We ran r2SCAN+rVV10 on Fr2CrAs2 (Ibam) and found that its site moments (Cr) is 2.66 μB and its site moments (As) is -0.23 μB.

When H2SeO3 (P212121) is calculated with hybrid DFT (HSE06), the calculated band gap is 6.01 eV.